Calculated properties

| formula | space group | functional | formation energy [eV/atom] |
|---|---|---|---|
| MnPd3In2 | Cmmm | r2SCAN | -0.6 |
| tetragonal EuFeOsP2 | I-4m2, No. 119 | r2SCAN | -0.8 |
| orthorhombic Ti2TaW | Imma, No. 74 | r2SCAN | 0.1 |
| triclinic C16H28CuN2O10S4 | P-1, No. 2 | r²SCAN+rVV10 | -0.5 |
| cubic Zr4Ru7P6 | Im-3m, No. 229 | r2SCAN | -1.0 |
| tetragonal Ta2NbW | P4/mmm, No. 123 | r2SCAN | 0.0 |
| rhombohedral KFe(CO3)2 | R-3, No. 148 | r²SCAN+U | -1.8 |
| BaSr3Ag | Pm-3m | r2SCAN | -0.1 |
| Na2Sb4O7 | C2/c | r2SCAN | -1.6 |
| cubic MgIn5Se8 | F-43m, No. 216 | r²SCAN+rVV10 | -0.8 |
| cubic RbCeRuH6 | F-43m, No. 216 | r2SCAN | -0.4 |
| orthorhombic MoRuRhPt | Pmmm, No. 47 | r2SCAN | -0.2 |
| rhombohedral Bi3O3(AsO4) | R3m, No. 160 | r2SCAN | -1.3 |
| orthorhombic La3Cu9Ga2 | Immm, No. 71 | r2SCAN | -0.2 |
| hexagonal Sc2Al | P6_3/mmc, No. 194 | r2SCAN | -0.4 |
| rhombohedral K3Ac3PuSe8 | R-3m, No. 166 | r²SCAN+rVV10 | -2.0 |